Computed values

Calculations on the V_O defect in tetragonal lanthanum molybdenum oxide (La2MoO6) (I4_1/acd, #142) (Wyckoff site 16e at 0.24, 0, 0.25, growth conditions giving the lowest defect formation energy) with r2SCAN with HSE06 band edges (remark: further charges may be stable) yield a defect formation energy ΔHD,q (q = +2, EF = EV) of -4.17 eV and a defect formation energy ΔHD,q (q = +1, EF = EV) of -1.33 eV. Calculations on the V_O defect in triclinic Al11O15N (P1, #1) (site 1a: 0.5 1.0 0.25) with r2SCAN with HSE06 band edges (remark: further charges may be stable) yield a (2+/1+) CTL above the VBM of 2.49 eV, a (2+/1+) CTL below the CBM of 3.47 eV, a (1+/0) CTL above the VBM of 3.06 eV and a (1+/0) CTL below the CBM of 2.89 eV. With r2SCAN, we obtain for the (010) surface of Pd4Si (Cmmm) (ending in 2 Pd over Si) an outward displacement of the outermost Pd atoms relative to the slab centre of -0.12 Å. With r2SCAN, we obtain for the neutral V_N defect in cubic Mg3NF3 (Pm-3m, #221) (N-rich limit) a formation energy before relaxation of 6.91 eV. Calculations on the N_O defect in monoclinic barium tellurite (P2_1/m, #11) (Wyckoff site 2e at 0.85, 0.25, 0.89, growth conditions giving the lowest defect formation energy) with r2SCAN with HSE06 band edges (remark: further charges may be stable) yield a defect formation enthalpy with the Fermi energy at midgap of 3.60 eV. Calculations on the (111) surface of Ca2Rh5B4 (Fmmm) (ending in half a plane of Rh over Ca) with r2SCAN yield a work function Φ of 3.4 eV. With r2SCAN, we obtain for paired Ca-on-Ti and Ti-on-Ca antisites in orthorhombic calcium titanium oxide (CaTi5O11) (Pnma, #62) (charge: 0) a site-exchange energy for two neighboring atoms of 2.46 eV. Calculations on the C_O defect in monoclinic stannous hydrogen phosphate (P2_1/c, #14) (Wyckoff 4e, x = 0.49, y = 0.08, z = 0.77, equilibrated with the competing phases the compound would decompose into) with r2SCAN+rVV10 with HSE06 band edges (remark: further charges may be stable) yield a defect formation enthalpy with the Fermi energy at midgap of 2.80 eV. With r2SCAN, we obtain for a randomly substituted solid solution of InLaO3 (Ia-3, #206) (remark: The cell didn't keep the structure that is given, since its atoms moved up to 0.9 Å from their sites, so its values are those of a distorted form) a formation energy of -2.7 eV per atom. With r2SCAN+rVV10 with HSE06 band edges, we obtain for the S_Ga defect in orthorhombic indium gallium sulfide (InGaS3) (Cmc2_1, #36) (Δμ at the growth limit of lowest defect ΔHf) a defect formation energy ΔHD,q (q = -3, EF = EV) of 8.69 eV. Calculations on the (101) surface of Sn2MoO6 (P42/mnm) (ending in O over Sn, O, O and Mo) with r2SCAN+U yield an outward displacement of the outermost O atoms relative to the slab centre of -0.10 Å. With r2SCAN, we obtain for a dilute Ge impurity in bcc columbium (remark: it replaces Nb) a solution energy relative to the elemental solute of -1.00 eV, an E_sol at the solubility limit of 0.53 eV, a solute relaxation volume of -3.7 Å³ per solute atom and a strongest solute–vacancy binding energy among neighboring sites of 0.47 eV.